Computed values

tetragonal Hf₃Ru₂Ni in No. 123 / PBEsol / DOS within ~0.2 eV of E_F 0.680 states/eV per atom / G_VRH 78.09 GPa / aggregate Young's modulus Y (VRH) 206.4 GPa / C11 327.1 GPa / C12 127.2 GPa / C13 140.4 GPa
trirutile-type nickel tantalate, gold substitutional on tantalum (Au_Ta), 1/8 substitution / PBEsol / total magnetic moment per cell 8 μ_B / maximum local spin moment 1.557 μ_B
hexagonal LaFe₂Ga₉ in No. 191 / PBEsol / DOS within ~0.4 eV of E_F 0.479 states/eV per atom
cubic PdAl₂ in No. 225, manganese substitutional on palladium (Mn_Pd), 1/16 substitution / r2SCAN+rVV10 / near-E_F spin polarization -5.98 % / maximum local spin moment 3.329 μ_B
tetragonal ordered Sr₀.₅Ca₀.₅Bi₃ in No. 123, indium substitutional on bismuth (In_Bi) (next to 8 Bi and 4 Sr), 1/24 substitution / PBEsol (remark: doubtful) / DOS within ~0.4 eV of E_F 0.498 states/eV per atom
AuAg4 in R-3m, (10-11) surface, 4.9 Å film / vdW-DF-C09 (remark: doubtful: it includes the strain energy of another functional's geometry) / γ_surf 1.5 J/m2
trigonal Pd₂Te₃ in No. 164, neutral palladium-site vacancy (V_Pd) (7-fold site), supercell size: 30 atoms / PBEsol / DOS within ~0.4 eV of E_F 0.512 states/eV per atom
trigonal Ti₈Al₂C₃N₃ in No. 156 / PBEsol / C33 333.0 GPa / C44 139.3 GPa / ν_H 0.213
tetragonal IrAu₂Zn₅ in No. 139 / PBEsol / cell volume per atom 14 A^3/atom
rhombohedral MgPb₃S₃Se in No. 160, neutral magnesium antisite on the lead site (Mg_Pb) (site 1 of 3), supercell size: 32 atoms / MS0 / theoretical largest gap near E_F 0.795 eV / theoretical energy gap between occupied and unoccupied states 0.795 eV
hexagonal Mg₂FeGa₃ in No. 194 / PBEsol / net magnetic moment μ 0.1 μB per atom
tetragonal AgIn₂AsS₂ in No. 119 / PBEsol+D3(BJ) / theoretical energy gap between occupied and unoccupied states 0.000 eV